Simulation summary

We ran DFT-PBE on LaScTa2O8 (P2) (remark: doubtful) and found that its CBM effective mass is 2.38 mₑ.